{"formula": "V_Al near the Al2O3/Al0.25Ga0.75N(0001) interface", "case": "0.8 Å into the Al0.25Ga0.75N from interface 1, the Ga face, (0001), of Al0.25Ga0.75N against Al2O3, at a site bonded to 3 N + 1 O", "xc": "DFT-r2SCAN", "remark": "one site in one model; one charge is only metastable; the defect moves or rebonds away from this site; includes a wider rearrangement of the stack; not converged with the cell's size; the same calculation in HSE06 missed its lab check", "thermodynamic charge transition level ε(+4/+3) referenced to the Al0.25Ga0.75N valence band maximum [eV]": -0.35}
{"formula": "an N vacancy near the interface of SiO2 on the polar faces of Al0.25Ga0.75N", "case": "3.9 Å into the Al0.25Ga0.75N from interface 1, the metal face, (0001), of Al0.25Ga0.75N against SiO2, at a site bonded to 2 Al + 2 Ga", "xc": "TASK", "remark": "one site in one model; includes a wider rearrangement of the stack; not converged with the cell's size; an unsure charge correction; the same calculation in HSE06 missed its lab check", "thermodynamic charge transition level ε(+3/+1) referenced to the Al0.25Ga0.75N valence band maximum [eV]": 0.07}
{"formula": "Se-substituted two-Si-backed N dangling bond in the interface region of Si3N4 on polar Al0.25Ga0.75N surfaces", "case": "3.3 Å into the amorphous Si3N4 from interface 1, the metal face, (0001), of Al0.25Ga0.75N against Si3N4", "xc": "HISS", "remark": "one site in one model; a metastable level in HSE06; involves a charge at which the stack's own anions bond to each other; the carrier is trapped on other atoms nearby; the same calculation in HSE06 missed its lab check", "thermodynamic charge transition level ε(+2/+1) referenced to the Al0.25Ga0.75N valence band maximum [eV]": 1.41, "thermodynamic charge transition level ε(+2/0) referenced to the Al0.25Ga0.75N valence band maximum [eV]": 1.28}